HSE06 predicts that tellurium on a lattice site paired with tellurium on a lattice site in diamond cubic Si (charge +1, spin 1/2, about C3v symmetry, nucleus: Si with 4 Si at 2.35 to 2.36 Å, 5.73 Å from the atom with the most spin, mean of 6 alike) (remark: probably depends on the cell's size; the isotropic part lacks core polarization) has a weakest principal silicon-29 hyperfine coupling of -17.7 MHz, a median-magnitude eigenvalue of A(²⁹Si) of -17.7 MHz and a ²⁹Si HF tensor principal value Aii (largest in magnitude) of -18.7 MHz.

HSE06 gives Si on Hf's site next to Si on Hf's site in HfO2 in Pca21 (charge -1, spin 1/2, about C1 symmetry, nucleus: Si with 6 O at 1.79 to 1.87 Å, part of the defect, 3.12 Å from the atom with the most spin) (remark: this charge is never the stable one; the electron may be partly the host's own; the isotropic part lacks core polarization) a weakest principal silicon-29 hyperfine coupling of -35.8 MHz, a median-magnitude eigenvalue of A(²⁹Si) of -36.0 MHz and a ²⁹Si HF tensor principal value Aii (largest in magnitude) of -41.6 MHz.

HSE06 gives a scandium-on-silicon substitution paired with a vanadium-on-silicon substitution in 4H-SiC in P6_3mc (4H polytype, charge -1, spin 1/2, on the quasi-cubic site of Si and the quasi-cubic site of Si, about C1 symmetry, nucleus: Si with 4 C at 1.82 to 1.89 Å, 3.14 Å from the atom with the most spin) (remark: the isotropic part lacks core polarization) a weakest principal silicon-29 hyperfine coupling of -27.1 MHz, a median-magnitude eigenvalue of A(²⁹Si) of -27.5 MHz and a ²⁹Si HF tensor principal value Aii (largest in magnitude) of -33.4 MHz.

HSE06 gives a carbon-on-silicon substitution paired with a sulfur-on-oxygen substitution in quartz (SiO2) in P3_221 (charge -1, spin 1/2, about C1 symmetry, nucleus: Si with 4 O at 1.60 to 1.62 Å, 2.92 Å from the atom with the most spin) (remark: a lower, rearranged state exists; the isotropic part lacks core polarization) a weakest principal silicon-29 hyperfine coupling of -30.3 MHz, a median-magnitude eigenvalue of A(²⁹Si) of -30.4 MHz and a ²⁹Si HF tensor principal value Aii (largest in magnitude) of -39.5 MHz.

HSE06 gives a lanthanum-on-hafnium substitution in HfSiO4 in I4_1/amd (charge 0, spin 1/2, about C1 symmetry, nucleus: Si with 4 O at 1.61 to 1.66 Å, 2.85 Å from the atom with the most spin) (remark: the defect's images may have set the spin's place; the isotropic part lacks core polarization) a weakest principal silicon-29 hyperfine coupling of 11.5 MHz, a median-magnitude eigenvalue of A(²⁹Si) of 12.9 MHz and a ²⁹Si HF tensor principal value Aii (largest in magnitude) of 13.3 MHz.

HSE06 predicts that a chromium-on-silicon substitution in sinoite (Si2N2O) (charge -2, spin 2, about C1 symmetry, nucleus: Si with 1 O at 1.64 Å and 3 N at 1.65 to 1.74 Å, 2.97 Å from the atom with the most spin) (remark: the isotropic part lacks core polarization) has a weakest principal silicon-29 hyperfine coupling of -4.21 MHz, a median-magnitude eigenvalue of A(²⁹Si) of -4.86 MHz and a ²⁹Si HF tensor principal value Aii (largest in magnitude) of -6.02 MHz.